Formula; Space group; Method; Minimum optical phonon frequency ω_min at the Γ point (imaginary modes negative) [cm⁻¹]
MnAl6Ge2; P-62m; GGA-PBEsol; 96.92
ZrNi2In3; P6/mmm; PET-OMat-S (machine-learned potential); -63.66